First-principles data

Ba2Bi2Se5 (P-3m1), neutral Bi-on-Se antisite (next to 6 Ba), 36-atom cell, from the pure elements / r2SCAN (remark: doubtful: it includes the strain energy of another functional's geometry) / formation enthalpy 4.0 eV
Mg9In2Sn (P4/mmm), neutral Mg vacancy (site 2 of 4), 24-atom cell, from the pure elements / LDA / formation enthalpy 0.8 eV
Pd9Cr2Nb (No. 123), neutral Pd vacancy (site 3 of 4), 48-site supercell, all Δμ = 0 relative to the elemental phases / SevenNet-0 (machine-learned potential) / formation enthalpy 1.3 eV
cubic Laves phase Fe2Yb, neutral H in an interstitial position, 24-atom supercell, Yb-rich conditions / MACE-MPA-0 (machine-learned potential) / formation enthalpy -0.3 eV
Ga2In4P3Sb3 (No. 5), neutral P on the In site (site 2 of 2), 24-site supercell, all Δμ = 0 relative to the elemental phases / r2SCAN / formation enthalpy 2.3 eV
Mo4SSe3Te4 (P1), neutral Se-on-Mo antisite (next to 2 S, 2 Se and 2 Te), 24-atom cell, from the pure elements / PET-MAD-S 1.6 (machine-learned potential) (remark: doubtful: it includes the strain energy of another functional's geometry) / formation enthalpy 4.5 eV
La4As2SbBi (No. 10), neutral H in an interstitial position, 32-site supercell, all Δμ = 0 relative to the elemental phases / r2SCAN+SOC (remark: doubtful: it includes the strain energy of another functional's geometry) / formation enthalpy 0.4 eV
Rh9La3B2Ge (No. 164), neutral La vacancy (site 2 of 2), 30-site supercell, all Δμ = 0 relative to the elemental phases / r2SCAN / formation enthalpy 6.8 eV
Mo2WNbSi8 (No. 139), neutral Si vacancy (next to 1 Mo, 2 Nb, 5 Si and 2 W), 24-site supercell, all Δμ = 0 relative to the elemental phases / LDA (remark: doubtful: it includes the strain energy of another functional's geometry) / formation enthalpy 3.5 eV
ZnCd2S2Se (No. 8), neutral Cd on the Zn site (site 1 of 2), 24-site supercell, all Δμ = 0 relative to the elemental phases / rev-vdW-DF2 (remark: doubtful: it includes the strain energy of another functional's geometry) / formation enthalpy 0.3 eV
Hg4Cd2Se3Te3 (No. 8), neutral Hg vacancy (next to 1 Se and 3 Te), 36-site supercell, all Δμ = 0 relative to the elemental phases / rMS-RPBEl (remark: doubtful: it includes the strain energy of another functional's geometry) / formation enthalpy 1.7 eV
AuLaCaGe (No. 216), neutral B in an interstitial position, 32-site supercell, all Δμ = 0 relative to the elemental phases / HSE06 (remark: doubtful: it includes the strain energy of another functional's geometry) / formation enthalpy 2.0 eV
TaSc8 (No. 139), neutral H in an interstitial position, 27-atom supercell, Ta-rich conditions / PBEsol / formation enthalpy -0.9 eV
La3PdGe3 (Imm2), neutral Pd vacancy, 35-atom cell, from the pure elements / PBEsol / formation enthalpy 1.8 eV
PdTe (No. 160), neutral Te vacancy, 30-atom supercell, Te-rich conditions / HSE06 (remark: doubtful: it includes the strain energy of another functional's geometry) / formation enthalpy 1.7 eV
Y3LaTe4 (No. 65), neutral N in an interstitial position, 48-site supercell, all Δμ = 0 relative to the elemental phases / r2SCAN+rVV10 / formation enthalpy -2.5 eV
Zr4GaSnN2 (P-6m2), neutral Zr-on-Ga antisite, 32-atom cell, from the pure elements / PBEsol (remark: doubtful) / formation enthalpy 1.6 eV
ordered Hg0.6Zn0.4Se (No. 8), neutral Hg on the Se site (site 4 of 5), 30-site supercell, all Δμ = 0 relative to the elemental phases / HSE06 (remark: doubtful: it includes the strain energy of another functional's geometry) / formation enthalpy 2.1 eV
ordered Hg0.2Zn0.8S (No. 82), neutral Zn self-interstitial, 40-site supercell, all Δμ = 0 relative to the elemental phases / r2SCAN+D4 / formation enthalpy 2.5 eV
Au4YCa3 (No. 229), neutral Au on the Ca site, 32-site supercell, all Δμ = 0 relative to the elemental phases / r2SCAN / formation enthalpy 1.2 eV
Al8NiZr2 (No. 123), neutral Zr vacancy, 33-site supercell, all Δμ = 0 relative to the elemental phases / TM (remark: doubtful: it includes the strain energy of another functional's geometry) / formation enthalpy 2.3 eV
Mn4VTi3 (No. 123), neutral vanadium on the Ti site (site 1 of 2), 32-site supercell, all Δμ = 0 relative to the elemental phases / HSE06 (remark: doubtful: it includes the strain energy of another functional's geometry) / formation enthalpy -0.5 eV
Ni3O4 (No. 65), neutral Ni vacancy (site 2 of 2), 28-atom supercell, O-rich conditions / r2SCAN (remark: doubtful: the cells may be in different spin or electronic states, so their differences needn't come from the stated change) / formation enthalpy -5.7 eV
AlGa5N6 (No. 6), neutral O in an interstitial position, 24-site supercell, all Δμ = 0 relative to the elemental phases / optB88-vdW (remark: doubtful: it includes the strain energy of another functional's geometry) / formation enthalpy 1.5 eV